When the gas-phase reaction IrCl → Ir + Cl is calculated with PBE0-D3(BJ) (remark: spin-orbit coupling is treated only roughly), the d(Ir-Cl) to the leaving ligand in the reactant is 2.146 angstrom, the total Wiberg-Mayer bond index to the leaving ligand is 1.13, the inverse compliance constant of the breaking bond is 291 N/m, the q_Bader(leaving ligand) in the reactant is -0.35 e and the unrelaxed electronic dissociation energy is 344 kJ/mol.